When the (10-10) surface of Sc6IrSb2 [P-62m] (19.8 Å film) is calculated with HSE12, the work function is 3.1 eV.

We ran HSEsol on a sheet of HfSn2S3Se3 [R3] (2 layers) (remark: doubtful) and found that its ionization potential (IP) is 6.5 eV.

We ran HSE06 on the neutral Si vacancy in hexagonal Au1 Si1 Y1 [P6₃/mmc] (supercell of 24 atoms) and found that its density of electronic states g(E) within roughly 0.4 eV on either side of the Fermi level is 0.375 states/eV per atom.

We ran SevenNet-0 (machine-learned potential) on tetragonal Be1 Mg1 P4 Sn2 [I4̄] and found that its Voigt–Reuss–Hill shear modulus is 23.11 GPa, its Young's modulus (Voigt–Reuss–Hill average) is 61.71 GPa, its elastic modulus C11 is 82.08 GPa, its elastic modulus C12 is 51.48 GPa, its elastic modulus C13 is 51.25 GPa and its elastic modulus C33 is 88.73 GPa.

When the (110) facet of orthorhombic Fr2 Pd3 Te4 [Fmmm] (6.0 Å thick) is calculated with PBEsol, the surface energy per unit area is 0.5 J m-2.

When orthorhombic Cd1 Cs1 F5 K2 [Immm] is calculated with r²SCAN+SOC (remark: doubtful), the direction-averaged hole mass mh (harmonic mean) is 1.929 m_e.

We ran r²SCAN on the (100) facet of orthorhombic Au2 Ca2 Cu1 [Immm] (6.3 Å thick) (remark: doubtful) and found that its density of electronic states g(E) within roughly 0.2 eV on either side of the Fermi level is 0.605 states/eV per atom.

When a free-standing 2D crystal of rhombohedral platinum(IV) selenide [R3̄m] (layer number N = 1) is calculated with r²SCAN+D3(BJ), the ionization potential (IP) is 5.9 eV.

We ran rVV10 on a free-standing 2D crystal of rhombohedral germanium(II) iodide [R3̄m] (layer number N = 1) and found that its conduction-band effective mass is 0.23 m_e.

We ran HSE06 on Cd at the Al position (6-fold site) in mullite-type Bi₂Al₄O₉ (1 in every 8 substituted) (remark: doubtful: it includes the strain energy of another functional's geometry) and found that its substitution energy is 8.4 eV.

We ran r²SCAN on the (11-20) surface of NiAs-type BaO [P63/mmc] (11.2 Å film) and found that its theoretical Eg is 1.5 eV. As measured, bulk BaO (Fm-3m) has a band gap of 4.2 eV (single crystal).

When a free-standing 2D crystal of monoclinic In2 S1 Se2 [C2/m] (2L) is calculated with rVV10, the energy of cleavage is 0.3 J m-2.

When a neutral Si-on-Ge antisite defect in tetragonal Ag2 Ca1 Ge1 Si1 [I4mm] (pure-element reservoirs, 25-atom supercell) is calculated with WC (remark: doubtful: it includes the strain energy of another functional's geometry), the E_form is 0.1 eV.

When As at the Zn position in stannite-type Cu₂ZnSiTe₄ (1 in every 4 substituted) is calculated with HSE06 (remark: doubtful: it includes the strain energy of another functional's geometry), the substitution energy is 2.7 eV.

When Ti substituting for Rh in Rb3RhF6 [P-1] (1 in 4) is calculated with PBEsol+DMFT, the maximum dynamically screened moment of a d shell in the paramagnetic state is 0.946 Bohr magnetons and the instantaneous d-shell moment (maximum over sites) is 1.111 Bohr magnetons.

When the (100) facet of tetragonal Al1 S2 Sn1 [I4/mcm] (11.7 Å thick) is calculated with r²SCAN+SOC, the theoretical Eg is 0.0 eV.